Calculated properties

When Ge2C [I41/amd] is calculated with DFT-LDA, the formation energy is 0.61 eV per atom.
When fcc nickel hydride is calculated with DFT-LDA, the formation energy is -0.24 eV per atom. When NiH (Fm-3m) is measured, the formation enthalpy is -4.4 kJ/mol, or -0.0228 eV/atom.
We ran GGA-PBEsol on magnesium germanide (Mg2Ge) [I4/mcm] and found that its formation energy is -0.12 eV per atom. Experiment gives Mg2Ge (Fm-3m) a formation enthalpy of -114 kJ/mol, or -0.394 eV/atom.
When TiWCo6 [P-6m2] is calculated with BLYP (remark: doubtful: it includes the strain energy of another functional's geometry), the formation energy is -0.12 eV per atom.
We ran PET-OMat-S (machine-learned potential) on TiNbCN [I41md] and found that its formation energy is -1.07 eV per atom.
We ran DFT-LDA on Al3P2N [P3m1] and found that its formation energy is -0.67 eV per atom.
We ran DFT-LDA on WMoCGe [P3m1] and found that its formation energy is -0.02 eV per atom.
When LuPdGe [P63mc] is calculated with GGA-PBE (remark: doubtful: it includes the strain energy of another functional's geometry), the formation energy is -0.86 eV per atom.
When Ag2InSn [P4/mmm] is calculated with r2SCAN+rVV10+SOC, the formation energy is 0.08 eV per atom.
We ran GGA-PBE on NbRuRhGa [P4mm] and found that its formation energy is -0.44 eV per atom.
When KHgAs [P63/mmc] is calculated with PET-OMAD-S (machine-learned potential), the formation energy is -0.36 eV per atom.
We ran PET-OMat-S (machine-learned potential) on WSiC2 [P63mc] and found that its formation energy is 0.28 eV per atom.
When PtCoO2 delafossite is calculated with GGA-PBE (remark: doubtful: it includes the strain energy of another functional's geometry), the formation energy is -0.85 eV per atom.
We ran PET-OMat-S (machine-learned potential) on SrCAs2 [R-3m] and found that its formation energy is 0.15 eV per atom.
We ran AM05 on TaMoCO [P3m1] and found that its formation energy is -0.80 eV per atom.
We ran r²SCAN on ScGaAl2N4 [P4mm] (remark: doubtful: it includes the strain energy of another functional's geometry) and found that its formation energy is -1.26 eV per atom.